DFT results

formula & system & functional & remark & mean effective coordination number of Ga & mean bond length of Ga [Å] & mean Bader charge of Ga [e] & mean change in the bond vectors far from the dopants [Å] \\
\hline
a free-standing (10-10) film of 6 cation layers cut from wurtzite (P63mc) AlN & 3×2 cell, bare, doped with 1 Ga for Al per 92 Å² cell, dopants in the outermost cation layer & r²SCAN+rVV10 & not checked against measurements & 3.0 & 1.863 & 1.50 & 0.00 \\